Calculated properties

| Formula | Method | r(Ta–F) of the reacting bond in the first reactant [Å] | Mayer bond order in reactant 1 of the Ta–F bond involved in the reaction | Hirshfeld charge of Ta in the first reactant [e] | Reacting H-Cl bond distance in reactant 2 [Å] | H-Cl Mayer BO (reacting bond, reactant 2) |
|---|---|---|---|---|---|---|
| homogeneous gas-phase protolytic reaction between TaCl2F3 and HCl producing TaCl3F2 and HF | ωB97X-D3(BJ) | 1.88 | 1.05 | 0.83 | 1.28 | 0.99 |